Computed values

- initially bare monoclinic ZrO2(-111), then modified (O replaced by 2 F: 0.8 per nm²), recoil ejection of F from the surface, kick along the outward normal to the F atom, which has 2 F-Zr bonds to the surface and lies 0.18 Å below the highest atom, 1.33 nm² cell at 0 K, one trajectory after a recoil of 8.194 eV: r2SCAN molecular dynamics (remark: the fragment may still share charge with the slab where its flight was stopped) restoring force on F at 55.68 fs 0.56 eV/Å
- initially bare cubic TaN(100), then modified (added F: 10.4 per nm²), recoil ejection of F from the surface, outermost F coordinated to 1 Ta of the surface, one run after a 6.123 eV kick straight out along the normal, lateral cell area 0.77 nm², 0 K: r2SCAN molecular dynamics restoring force on F at 7.21 fs 4.34 eV/Å, restoring force on F at 16.39 fs 3.04 eV/Å, restoring force on F at 28.96 fs 1.26 eV/Å, restoring force on F at 42.3 fs 0.56 eV/Å, restoring force on F at 59.14 fs 0.27 eV/Å